Simulation summary

Pb3S2Te (P-3m1) was studied in MVS, where its computed band gap equals 0.6 eV.

Within r2SCAN+rVV10, As5P3 (P3m1) (+2% uniaxial strain along [11-20]) is found to have a computed band gap of 0.0 eV.

Within PBEsol, BaFeSeO6 (P312) (on the lattice of BaFeTeO6) (remark: doubtful) is found to have a computed band gap of 0.3 eV.

Within HSE12, Sr4GeS5 (I4) (at 2 GPa) is found to have a computed band gap of 3.3 eV.